TaB, (001) surface slab, thickness ≈ 8 Å by BLYP → near-Fermi-level density of states (DOS, window half-width ≈ 0.2 eV) 0.256 states/eV per atom
Ga4Se3S in No. 156, neutral S self-interstitial (S_i), biaxial ε∥ = -2.4% on (0001), 32 atoms/cell by PBE+D3(BJ) → largest displacement of a host atom 1.658 angstrom
Ga9InAl2Se3S9 in No. 157 by DFT (LDA) (remark: doubtful: it includes the strain energy of another functional's geometry) → mixing energy relative to InGa3SeS3 and AlGa3SeS3 in the P3m1 structure -7.757 meV atom⁻¹
YBr in No. 164 by r2SCAN+D3(BJ) → ΔHf -1.50 eV/atom